Calculations on a Ga atom (bonded to 4 O; 3.01 Å from the defect) at an O vacancy holding one H (charge +1; as H on metal; the missing O was bonded to 1 Ga and 2 Zn; nearest metals Ga at 1.9 Å, Zn at 2.1 Å, Zn at 2.2 Å, Zn at 3.0 Å and Ga at 3.0 Å) in a-InGaZnO$_4$ at a low density of 5.24 g/cm³ with DFT-r2SCAN (remark: not checked against measurements; a learned potential made the glass; includes a lasting rearrangement of the glass; without the cell's charged background, about 0.2 eV higher per unit of positive charge; with the core hole its sign may differ) yield an initial-state Ga 1s core-level binding energy shift relative to the Ga average in the defect-free film of 0.02 eV and an initial-state gallium 1s core-electron binding energy minus that of the same atom without the defect of 0.23 eV.